DFT results

Crystal  Symmetry  Case  Theory  Remark  Step energy per repeat unit along the edge [meV]  Formation energy per unit length of step edge [meV/Å]
Co  Fm-3m  open step along [11-2] on the (111) surface, non-reconstructed (132) vicinal slab, 1 ML step height, 4.9 Å terrace width  RPBE on rescaled PBEsol geometries  the same calculation in r2SCAN+rVV10 missed its lab check  763  175.4